Calculated properties

| formula | system | method | remark | result |
|---|---|---|---|---|
| adsorbate-free β-Ga2O3(010) | O atom (in OH; bonded to H, and to 2 Ga of the surface) of the adsorbed product of the step H2O → OH* + H* (H2O dissociates at a bond to H), at a coverage of 0.73/nm² | r2SCAN+rVV10 | the surface is metastable, as it has a lower form; the product may have lower forms | bonded O–H distance 0.97 angstrom; shortest O–Ga bond length to the surface 1.89 angstrom; distance from O to the farthest surface Ga atom bonded to it 2.01 angstrom; height above the topmost non-hydrogen atom of the adsorbate-free surface 1.1 angstrom |
| bare, unpassivated (001) surface of the monoclinic polymorph of HfO2 | O atom (bonded to H and O; donating an H bond to O) of intact adsorbed H2O2, at a coverage of 0.95/nm² | r2SCAN+rVV10 | the surface is metastable, as it has a lower form; at best metastable, as a reacted form is lower; a bond of the surface opens | bonded O–H distance 1.04 angstrom; d_O-O 1.45 angstrom; H···acceptor distance of the hydrogen bond donated to O 1.47 angstrom; height above the topmost non-hydrogen atom of the adsorbate-free surface 1.4 angstrom |
| hydroxyl-terminated wurtzite ZnO(0001) with bridging OH at a surface density of 5.6 nm⁻² | surface O atom (bonded to H and 2 Zn; accepting an H bond from O; 0.2 Å above the adsorbate-free surface's top heavy atom; one of 2 alike) beside intact adsorbed SiMe2(NMe2)2, at a coverage of 0.92/nm² | r2SCAN+rVV10 | the slab has an unscreened polarization field; a bond of the surface opens | bonded O–H distance 0.96 angstrom; smallest bond length d(O–Zn) 2.05 angstrom; largest bonded O–Zn distance 2.16 angstrom; accepted H-bond length (H···acceptor, O donor) 1.86 angstrom |
| OH-terminated m-ZrO2(-111) (4.5 bridging OH nm⁻²) | surface O atom (bonded to H and Zr; accepting an H bond from N, accepting an H bond from O; 0.4 Å above the adsorbate-free surface's top heavy atom) beside intact adsorbed NH3, at a coverage of 0.75/nm² | r2SCAN+rVV10 | a bond of the surface opens | bonded O–H distance 0.96 angstrom; bonded O–Zr distance 2.07 angstrom; accepted H-bond length (H···acceptor, O donor) 2.08 angstrom; accepted H-bond length (H···acceptor, N donor) 1.98 angstrom |